Calculated properties

Calculations on Hf3Zr3CoGa2 in No. 189 with r2SCAN meta-GGA yield a T_C of 9.2 K and a T_CW of 10 K.

Calculations on Ti5Mn2Ga in I4/mmm with r2SCAN meta-GGA yield a T_C of 445 K, a T_CW of 123 K, a bandwidth of spin-wave excitations of 414 meV, a spin-wave stiffness constant D of 559 meV Å² and a micromagnetic exchange constant of 6.8 pJ/m.

With r2SCAN meta-GGA, we obtain for YScSb in No. 129 a T_C of 75 K.

Calculations on Ca3CuRhO6 in No. 15 with r2SCAN meta-GGA yield a T_C of 48 K, a magnetic transition temperature from mean-field theory (MFT) of 85 K, a T_CW of -39 K and a bandwidth of spin-wave excitations of 71 meV.